Computed values

Crystal	Space group	Method	Remark	Result
MnGeF6	Fm-3m	r2SCAN+U	has imaginary modes	frequency of the most unstable phonon mode -56 1/cm; high-frequency edge of the phonon DOS 694 1/cm; highest LO phonon frequency at Γ 690 1/cm
SrRhSbO6	P312	r2SCAN	has imaginary modes	frequency of the most unstable phonon mode -48 1/cm
Hf₅Al₃	P6₃/mcm	r2SCAN	has imaginary modes	frequency of the most unstable phonon mode -47 1/cm; high-frequency edge of the phonon DOS 361 1/cm
Sr₂LaRhO₆	P2₁/c	r2SCAN	has imaginary modes	frequency of the most unstable phonon mode -117 1/cm
DyPt₂Ge₂	P4/nmm	r2SCAN	has imaginary modes	frequency of the most unstable phonon mode -40 1/cm; high-frequency edge of the phonon DOS 263 1/cm
Bi₂SnO₅	Pnma	r2SCAN	has imaginary modes	frequency of the most unstable phonon mode -181 1/cm; high-frequency edge of the phonon DOS 823 1/cm
Ni2P2O7	C2/m	r2SCAN+U	has imaginary modes	frequency of the most unstable phonon mode -22 1/cm; high-frequency edge of the phonon DOS 1253 1/cm; highest LO phonon frequency at Γ 1253 1/cm
Heusler Ni2MnGe	Fm-3m	r2SCAN	has imaginary modes	frequency of the most unstable phonon mode -22 1/cm; high-frequency edge of the phonon DOS 267 1/cm
Y₃AsS₆	Cmc2₁	r2SCAN	has imaginary modes	frequency of the most unstable phonon mode -31 1/cm; high-frequency edge of the phonon DOS 377 1/cm; highest LO phonon frequency at Γ 375 1/cm
La2Mn3Sb3O14	C2/m	r2SCAN+U	has imaginary modes	frequency of the most unstable phonon mode -92 1/cm; high-frequency edge of the phonon DOS 790 1/cm
Ge₃As₂Se₆	R3̄m	r2SCAN+rVV10	has imaginary modes	frequency of the most unstable phonon mode -83 1/cm; high-frequency edge of the phonon DOS 231 1/cm
Ag₄CuF₇	C2/m	r2SCAN	has imaginary modes	frequency of the most unstable phonon mode -50 1/cm
Ba₂NdSbO₆	Fm3̄m	r2SCAN	has imaginary modes	frequency of the most unstable phonon mode -96 1/cm; high-frequency edge of the phonon DOS 764 1/cm
SrSn₅Te₆	C2/m	r2SCAN+rVV10	has imaginary modes	frequency of the most unstable phonon mode -21 1/cm; high-frequency edge of the phonon DOS 146 1/cm; highest LO phonon frequency at Γ 143 1/cm
Ag₂MgGaF₇	Imma	r2SCAN	has imaginary modes	frequency of the most unstable phonon mode -18 1/cm; high-frequency edge of the phonon DOS 603 1/cm; highest LO phonon frequency at Γ 596 1/cm
In(SeO₄)F	C2/m	r2SCAN	has imaginary modes	frequency of the most unstable phonon mode -88 1/cm; high-frequency edge of the phonon DOS 988 1/cm; highest LO phonon frequency at Γ 986 1/cm
AsP₂	C2/m	r2SCAN+rVV10	has imaginary modes	frequency of the most unstable phonon mode -213 1/cm; high-frequency edge of the phonon DOS 510 1/cm
CaTa₂N₄	Cmcm	r2SCAN	has imaginary modes	frequency of the most unstable phonon mode -131 1/cm; high-frequency edge of the phonon DOS 892 1/cm; highest LO phonon frequency at Γ 892 1/cm
CuAu-type NaBi	-	r2SCAN+rVV10	has imaginary modes	frequency of the most unstable phonon mode -22 1/cm; high-frequency edge of the phonon DOS 174 1/cm
MgV3O9	C2/c	r2SCAN	has imaginary modes	frequency of the most unstable phonon mode -78 1/cm
C₄H₁₄Li₂O₁₂P₄	C2/c	r2SCAN+rVV10	has imaginary modes	frequency of the most unstable phonon mode -567 1/cm; high-frequency edge of the phonon DOS 3415 1/cm; highest LO phonon frequency at Γ 3414 1/cm
HfTe3O8	Ia-3	r2SCAN	has imaginary modes	frequency of the most unstable phonon mode -69 1/cm; high-frequency edge of the phonon DOS 882 1/cm
MnRh₂TeO₈	P2/m	r2SCAN+U	has imaginary modes	frequency of the most unstable phonon mode -60 1/cm
Ba4PaRu3O12	Cm	r2SCAN	has imaginary modes	frequency of the most unstable phonon mode -413 1/cm
Ba₂SnSbS₅	Cmc2₁	r2SCAN+rVV10	has imaginary modes	frequency of the most unstable phonon mode -126 1/cm; high-frequency edge of the phonon DOS 332 1/cm
Sr₂O(SO₄)	C2/m	r2SCAN	has imaginary modes	frequency of the most unstable phonon mode -41 1/cm; high-frequency edge of the phonon DOS 1213 1/cm; highest LO phonon frequency at Γ 1213 1/cm
CsNbB2O6	Pmn21	r2SCAN	has imaginary modes	frequency of the most unstable phonon mode -20 1/cm; high-frequency edge of the phonon DOS 1523 1/cm; highest LO phonon frequency at Γ 1523 1/cm
CaW(PO₄)₂	C2/m	r2SCAN+U	has imaginary modes	frequency of the most unstable phonon mode -211 1/cm; high-frequency edge of the phonon DOS 1224 1/cm; highest LO phonon frequency at Γ 1224 1/cm
SrIrO₄	C2/c	r2SCAN	has imaginary modes	frequency of the most unstable phonon mode -26 1/cm; high-frequency edge of the phonon DOS 785 1/cm
paraelectric LiTaO₃	-	r2SCAN	has imaginary modes	frequency of the most unstable phonon mode -172 1/cm; high-frequency edge of the phonon DOS 917 1/cm
Ag₃Rh(PO₄)₂	C2/m	r2SCAN	has imaginary modes	frequency of the most unstable phonon mode -79 1/cm; high-frequency edge of the phonon DOS 1120 1/cm; highest LO phonon frequency at Γ 1111 1/cm
Cu₂O	P2₁/m	r2SCAN	has imaginary modes	frequency of the most unstable phonon mode -40 1/cm